Computed values

An O self-interstitial in alpha-aluminum oxide (R-3c, no. 167) (net spin moment: 1 μB for charge -1, 0 μB for charge -2) was studied in hybrid DFT (HSE06) (remark: one charge is never the lowest (negative U)), where its mass-weighted displacement ΔQ between the charge states (-1/-2) equals 3.46 amu^½ Å and its largest displacement of an atom between the charge states (-1/-2) equals 0.36 Å.

H in an interstitial position neighboring a substitutional Si impurity in C (carbon) (Fd-3m, no. 227) (charge -1, C3v symmetry, local vibrational mode: the highest of 2, mainly a stretch of Si-H) was studied in HSE06 at r2SCAN's lattice, where its harmonic wavenumber equals 2800 cm-1.